Simulation summary

1. tetragonal MnCu4ZnInGa (P4mm), superlattice with 2/2 periodicity: HISS magnetic moment 0.54 μB/atom